Simulation summary

| compound | case | theory | remark | result |
|---|---|---|---|---|
| amorphous oxide with a metal composition of In:Ga:Zn = 1:3:6 | O atom (bonded to 1 Ga and 3 Zn; 3.27 Å from the defect) at an O vacancy (charge +2; the missing O was bonded to 4 Zn; nearest metals Zn at 2.2 Å, Zn at 2.3 Å, Zn at 2.5 Å, Zn at 2.6 Å and Zn at 2.7 Å) | LAK on r²SCAN geometries | such values missed their lab check; a learned potential made the glass | C_Q(¹⁷O) 2.22 MHz |
| amorphous oxide with a metal composition of In:Ga:Zn = 10:1:1 | O atom (bonded to 3 In and 1 Zn at 2.00 to 2.49 Å), pristine, quenched model 1 | r²SCAN | such values missed their lab check; a learned potential made the glass | C_Q(¹⁷O) 1.76 MHz; electric-field-gradient (EFG) asymmetry η 0.51 |